First-principles data

CuCaP in No. 194, S<sub>P</sub>, 1/8 substitution by r²SCAN -> substitution energy E<sub>sub</sub> 0.03 eV
CrMo<sub>3</sub>N<sub>4</sub> in No. 187, C<sub>N</sub> (next to 6 Mo), 1/16 substitution by r²SCAN (remark: doubtful) -> substitution energy E<sub>sub</sub> 0.50 eV
WReO6 in P4/mmm, Ta substituting for W, 1 in 4 by AM05 (remark: doubtful: it includes the strain energy of another functional's geometry) -> substitution energy E<sub>sub</sub> -1.31 eV
Ta<sub>2</sub>SSe<sub>3</sub> in No. 156, I<sub>Se</sub> (site 3 of 3), 1/12 substitution by r2SCAN+D3(BJ) -> substitution energy E<sub>sub</sub> 0.01 eV
zinc-blende AlP, S<sub>P</sub>, 1/27 substitution by PBE+D3(BJ) (remark: doubtful: it includes the strain energy of another functional's geometry) -> substitution energy E<sub>sub</sub> -0.14 eV
Ti<sub>3</sub>CN<sub>2</sub> in No. 164, Sn<sub>Ti</sub> (next to 3 C and 3 N), 1/12 substitution by PET-OMAD-S (machine-learned potential) -> substitution energy E<sub>sub</sub> 6.54 eV
ZrHfAl<sub>4</sub>C<sub>5</sub> in No. 8, N<sub>C</sub> (site 5 of 5), 1/15 substitution by DFT-LDA (remark: doubtful: it includes the strain energy of another functional's geometry) -> substitution energy E<sub>sub</sub> -2.58 eV
Zn<sub>3</sub>CdS<sub>3</sub>Se in No. 160, Sb<sub>Cd</sub>, 1/4 substitution by SevenNet-l3i5 (machine-learned potential) -> substitution energy E<sub>sub</sub> 1.79 eV